Calculated properties

the gas-phase reaction TeH(NHtBu) → TeH + NHtBu by ωB97M(2)//PBE0-D3(BJ) (remark: not checked against measurements; spin-orbit coupling is treated only roughly) => bond dissociation energy at 298 K (as an enthalpy) 200.9 kJ mol⁻¹
gas-phase reaction Ba(NMe2)2 → Ba(NMe2) + NMe2 by ωB97M-V//PBE0-D3(BJ) (remark: not checked against measurements) => bond dissociation energy at 298 K (as an enthalpy) 263.6 kJ mol⁻¹, reaction free energy at 298 K and 1 bar 213 kJ mol⁻¹, reaction free energy at 500 K and 1 bar 176 kJ mol⁻¹, reaction free energy at 700 K and 1 bar 140 kJ mol⁻¹
gas-phase reaction TiCp(OEt)3 → TiCp(OEt)2 + OEt by CCSD(T)//PBE0-D3(BJ) (remark: not checked against measurements) => bond dissociation energy at 298 K (as an enthalpy) 367.9 kJ mol⁻¹
the gas-phase reaction RhF3 → RhF2 + F by ωB97M(2)//PBE0-D3(BJ) (remark: not checked against measurements) => bond dissociation energy at 298 K (as an enthalpy) 247.5 kJ mol⁻¹
the gas-phase reaction Pd(PMe3)3 → Pd(PMe3)2 + PMe3 by CCSD(T)//PBE0-D3(BJ) (remark: not checked against measurements) => bond dissociation energy at 298 K (as an enthalpy) 79.7 kJ mol⁻¹
gas-phase reaction Ta(vinyl)Cl4 → TaCl4 + vinyl by ωB97M(2)//PBE0-D3(BJ) (remark: not checked against measurements) => bond dissociation energy at 298 K (as an enthalpy) 268.4 kJ mol⁻¹
gas-phase reaction ZrH2 → ZrH + H by CCSD(T)//PBE0-D3(BJ) (remark: not checked against measurements; a ground state's spin is unsure; spin-orbit coupling is treated only roughly) => bond dissociation energy at 298 K (as an enthalpy) 304.7 kJ mol⁻¹
the gas-phase reaction GeMe3(OSiH3) → GeMe3 + OSiH3 by PBE0-D3(BJ) (remark: not checked against measurements) => bond dissociation energy at 298 K (as an enthalpy) 449.6 kJ mol⁻¹, entropy change of the reaction at 298 K and 1 bar 159 J/(mol K)
gas-phase reaction MgCp(CF3) → MgCp + CF3 by CCSD(T)//PBE0-D3(BJ) (remark: not checked against measurements) => bond dissociation energy at 298 K (as an enthalpy) 289.4 kJ mol⁻¹
gas-phase reaction Hf(OMe)4(CO) → Hf(OMe)4 + CO by ωB97M(2)//PBE0-D3(BJ) (remark: not checked against measurements) => bond dissociation energy at 298 K (as an enthalpy) 6.5 kJ mol⁻¹
gas-phase reaction TaCl4(NHtBu) → TaCl4 + NHtBu by r2SCAN-D4//PBE0-D3(BJ) (remark: not checked against measurements) => bond dissociation energy at 298 K (as an enthalpy) 314.7 kJ mol⁻¹
gas-phase reaction AuMe3(SMe2) → AuMe3 + Me2S by r2SCAN-D4//PBE0-D3(BJ) (remark: this method missed its lab check) => bond dissociation energy at 298 K (as an enthalpy) 120.6 kJ mol⁻¹
gas-phase reaction Ru(C6H6)(dmbd) → Ru(C6H6) + dmbd, dmbd: 2,3-dimethylbutadiene by CCSD(T)//PBE0-D3(BJ) (remark: not checked against measurements) => bond dissociation energy at 298 K (as an enthalpy) 376.8 kJ mol⁻¹
gas-phase reaction MgCl(OEt) → MgCl + OEt by PBE0-D3(BJ) (remark: not checked against measurements) => bond dissociation energy at 298 K (as an enthalpy) 361.8 kJ mol⁻¹, entropy change of the reaction at 298 K and 1 bar 158 J/(mol K)
the gas-phase reaction Ni(CO)3(OH2) → Ni(CO)3 + H2O by CCSD(T)//PBE0-D3(BJ) => bond dissociation energy at 298 K (as an enthalpy) 27.3 kJ mol⁻¹
gas-phase reaction YCp3(NMe3) → YCp3 + NMe3 by PBE0-D3(BJ) (remark: not checked against measurements) => bond dissociation energy at 298 K (as an enthalpy) 52.3 kJ mol⁻¹, entropy change of the reaction at 298 K and 1 bar 174 J/(mol K)
gas-phase reaction AuMe3(thf) → AuMe3 + THF, thf: tetrahydrofuran by ωB97M-V//PBE0-D3(BJ) (remark: this method missed its lab check) => bond dissociation energy at 298 K (as an enthalpy) 81.9 kJ mol⁻¹, reaction free energy at 298 K and 1 bar 31 kJ mol⁻¹, reaction free energy at 500 K and 1 bar -4 kJ mol⁻¹, reaction free energy at 700 K and 1 bar -39 kJ mol⁻¹
gas-phase reaction LaCl3(NH2Me) → LaCl3 + MeNH2 by CCSD(T)//PBE0-D3(BJ) (remark: not checked against measurements) => bond dissociation energy at 298 K (as an enthalpy) 132.3 kJ mol⁻¹
gas-phase reaction RuBr3 → RuBr2 + Br by r2SCAN-D4//PBE0-D3(BJ) (remark: not checked against measurements; spin-orbit coupling is treated only roughly) => bond dissociation energy at 298 K (as an enthalpy) 234.4 kJ mol⁻¹
gas-phase reaction CF2 → CF + F by ωB97M-V//PBE0-D3(BJ) => bond dissociation energy at 298 K (as an enthalpy) 522.0 kJ mol⁻¹, reaction free energy at 298 K and 1 bar 483 kJ mol⁻¹, reaction free energy at 500 K and 1 bar 456 kJ mol⁻¹, reaction free energy at 700 K and 1 bar 428 kJ mol⁻¹
the gas-phase reaction AuMe(py) → AuMe + pyridine, py: pyridine by ωB97M-V//PBE0-D3(BJ) (remark: this method missed its lab check) => bond dissociation energy at 298 K (as an enthalpy) 131.2 kJ mol⁻¹, reaction free energy at 298 K and 1 bar 88 kJ mol⁻¹, reaction free energy at 500 K and 1 bar 57 kJ mol⁻¹, reaction free energy at 700 K and 1 bar 26 kJ mol⁻¹
gas-phase reaction GaCl3(OMe2) → GaCl3 + Me2O by ωB97M-V//PBE0-D3(BJ) (remark: this method missed its lab check) => bond dissociation energy at 298 K (as an enthalpy) 102.8 kJ mol⁻¹, reaction free energy at 298 K and 1 bar 58 kJ mol⁻¹, reaction free energy at 500 K and 1 bar 26 kJ mol⁻¹, reaction free energy at 700 K and 1 bar -5 kJ mol⁻¹
the gas-phase reaction TiFCl3 → TiCl3 + F by PBE0-D3(BJ) => bond dissociation energy at 298 K (as an enthalpy) 516.2 kJ mol⁻¹, entropy change of the reaction at 298 K and 1 bar 140 J/(mol K)
gas-phase reaction Ti(NH2)(OMe)3 → Ti(OMe)3 + NH2 by ωB97M-V//PBE0-D3(BJ) (remark: not checked against measurements) => bond dissociation energy at 298 K (as an enthalpy) 325.4 kJ mol⁻¹, reaction free energy at 298 K and 1 bar 269 kJ mol⁻¹, reaction free energy at 500 K and 1 bar 230 kJ mol⁻¹, reaction free energy at 700 K and 1 bar 192 kJ mol⁻¹